DFT results

When the sodium–sulfur complex (NaZn–SO) in wurtzite ZnO (charge +3, C1 but nearly Cs symmetry, local vibrational mode: the highest of 6 found about its light atoms) is calculated with DFT (r2SCAN) (remark: its lab check passed, but had no case like this; further local modes may be missing), the isotope shift of the harmonic wavenumber (³⁴S in place of ³²S at the defect's S) is -6.9 cm-1.
We ran DFT (r2SCAN) on the boron–scandium complex (BGa–ScGa) in wurtzite GaN [P63mc] (charge +1, Cs symmetry, local vibrational mode: the 8th highest of 8, in a phonon gap) (remark: its lab check passed, but had no case like this) and found that its isotope shift of the harmonic wavenumber (¹⁰B in place of ¹¹B at the defect's B) is 3.7 cm-1.
We ran DFT (r2SCAN) on Zn on Ga's site next to interstitial H in zinc-blende GaAs [F-43m] (charge 0, C3v symmetry, local vibrational mode: the highest of 2, mainly a stretch of As-H) (remark: rough, as the stretch pulls hard on its neighbours) and found that its isotope shift of the harmonic wavenumber (D in place of the defect's H) is -637.0 cm-1 and its harmonic H/D wavenumber ratio (D in place of the defect's H) is 1.407.
We ran DFT (r2SCAN) on the oxygen–vacancy complex (OP–VGa) in 3C-GaP (charge -2, C3v symmetry, local vibrational mode: the 2nd highest of 2, in a phonon gap) (remark: its lab check passed, but had no case like this; the cell may be too small) and found that its isotope shift of the harmonic wavenumber (¹⁸O in place of ¹⁶O at the defect's O) is -9.6 cm-1.
We ran DFT (r2SCAN) on the fluorine–silicon complex (FO–SiIn) in c-In2O3 (charge +2, C1 symmetry, local vibrational mode: the 4th highest of 5, mainly a stretch of O-Si) (remark: its lab check passed, but had no case like this) and found that its isotope shift of the harmonic wavenumber (³⁰Si in place of ²⁸Si at the defect's Si) is -5.1 cm-1.
We ran DFT (r2SCAN) on interstitial C next to interstitial C in C [Fd-3m] (charge -1, C1 symmetry, local vibrational mode: the 4th highest of 9 found about its light atoms) and found that its isotope shift of the harmonic wavenumber (¹³C in place of ¹²C at both of the defect's C) is -30.6 cm-1.
We ran DFT (r2SCAN) on interstitial H next to interstitial H in HfO2 [Pca21] (charge -2, C1 symmetry, local vibrational mode: the 4th highest of 6) and found that its isotope shift of the harmonic wavenumber (D in place of H at both of the defect's H) is -361.1 cm-1 and its harmonic H/D wavenumber ratio (D in place of H at both of the defect's H) is 1.380.
When the carbon–calcium complex (CO–CaZr) in monoclinic ZrO2 (charge +4, at a 3-fold site of O, C1 symmetry, local vibrational mode: the highest of 4) is calculated with DFT (r2SCAN) (remark: its lab check passed, but had no case like this), the isotope shift of the harmonic wavenumber (¹³C in place of ¹²C at the defect's C) is -43.0 cm-1 and the isotope shift of the harmonic wavenumber (¹⁸O in place of ¹⁶O at an O 1.27 Å from the defect's C) is -17.0 cm-1.
When the molybdenum–hydrogen complex (Mo_W–H_i) in 2H-WS2 (2H polytype, at the measured lattice, charge +1, Cs symmetry, local vibrational mode: the highest of 5) is calculated with DFT (r2SCAN), the isotope shift of the harmonic wavenumber (D in place of the defect's H) is -463.0 cm-1 and the harmonic H/D wavenumber ratio (D in place of the defect's H) is 1.411.
When B on Al's site next to Si on Al's site in wurtzite AlN [P63mc] (charge +1, C1 symmetry, local vibrational mode: the highest of 4) is calculated with DFT (r2SCAN) (remark: may lie within the host's longitudinal optical band), the isotope shift of the harmonic wavenumber (¹⁰B in place of ¹¹B at the defect's B) is 17.8 cm-1, the isotope shift of the harmonic wavenumber (³⁰Si in place of ²⁸Si at the defect's Si) is -2.1 cm-1 and the isotope shift of the harmonic wavenumber (¹⁵N in place of ¹⁴N at an N 1.72 Å from the defect's Si) is -5.7 cm-1.
We ran DFT (r2SCAN) on the aluminum–nitrogen complex (AlY–NO) in cubic Y2O3 [Ia-3] (charge +3, C1 symmetry, local vibrational mode: the 4th highest of 6, mainly a stretch of O-Al) (remark: its lab check passed, but had no case like this) and found that its isotope shift of the harmonic wavenumber (¹⁵N in place of ¹⁴N at the defect's N) is -0.5 cm-1 and its isotope shift of the harmonic wavenumber (¹⁸O in place of ¹⁶O at an O 1.78 Å from the defect's Al) is -15.6 cm-1.
When the hydrogen–hydrogen complex (H_i–H_i) in cubic CaF2 (charge 0, D3d symmetry, local vibrational mode: the highest of 3, mainly a stretch of H-H) is calculated with DFT (r2SCAN), the isotope shift of the harmonic wavenumber (D in place of H at both of the defect's H) is -1330.8 cm-1 and the harmonic H/D wavenumber ratio (D in place of H at both of the defect's H) is 1.414.